DFT results

* UKRb$_2$Br$_6$ (#12): r²SCAN+U site moments (U) 2.78 μB